Computed values

delta′-NbN in P63/mmc, Pd substituting for Nb, 1 in 18 | HSE06 | electronic density of states near the Fermi level (within about 0.4 eV) 0.131 states/eV per atom